Calculated properties

- monoclinic Ba₅S₄Se (space group #12): GGA-PBEsol mean atomic volume 32.4 Å³ per atom